DFT results

Compound  System  Functional  Remark  Result
polar o-phase (Pca21) HfO<sub>2</sub> (100) film with 6 layers of metal ions and vacuum on both sides  polar axis c, 1×2 cell, bare, doped with 2 Y for Hf and 1 O vacancy per 51 Å² cell, dopants in the second cation layer  LDA on r²SCAN+rVV10 geometries  not checked against measurements  solution energy (taking up bixbyite Y2O3 and giving off monoclinic HfO2) 0.342 eV per Y; change on doping in the vacuum-level step (face near the dopants minus far face) -0.48 eV
freestanding (0001)-oriented α-Al<sub>2</sub>O<sub>3</sub> (corundum structure, R-3c) film 7 cation layers thick  indexed on a 4.8 × 4.8 × 13.0 Å cell, 2×2 cell, bare, doped with 1 Y for Al per 78 Å² cell, dopants in the middle layers  LDA on r²SCAN+rVV10 geometries  not checked against measurements  solution energy (taking up bixbyite Y2O3 and giving off corundum) 2.264 eV per Y; magnitude of the change on doping in the vacuum-level step 0.36 eV
unsupported 6-cation-layer ZrO<sub>2</sub> (101) slab cleaved from the tetragonal P42/nmc phase  indexed on a 3.6 × 3.6 × 5.2 Å cell, 1×2 cell, bare, doped with 2 Y for Zr and 1 O vacancy per 91 Å² cell, dopants in the second cation layer  LDA on r²SCAN+rVV10 geometries  not checked against measurements  solution energy (taking up bixbyite Y2O3 and giving off monoclinic ZrO2) -0.588 eV per Y; change on doping in the vacuum-level step (face near the dopants minus far face) -0.50 eV
polar o-phase (Pca21) Hf<sub>0.5</sub>Zr<sub>0.5</sub>O<sub>2</sub> (001) film with 6 layers of metal ions and vacuum on both sides  polar axis c, Hf and Zr in alternate planes, 1×2 cell, with 2 × (OH⁻ added on the positive face and H⁺ added on the negative face), doped with 2 Y for Hf and 1 O vacancy per 53 Å² cell, dopants in the outermost cation layer at the polarization's negative face  LDA on r²SCAN+rVV10 geometries  not checked against measurements  solution energy (taking up bixbyite Y2O3 and giving off monoclinic HfO2) -0.477 eV per Y